Calculated properties

gamma-silicon nitride (Fd3̄m), Al-on-Si substitution (Al_Si) (4-fold site), site fraction 1/12 by PET-OMat-S (machine-learned potential) => substitution energy 0.89 eV
rock-salt barium sulfide (Fm3̄m) by PBE0@PBE => theoretical band gap 3.71 eV [expt.: band gap = 4.0 eV]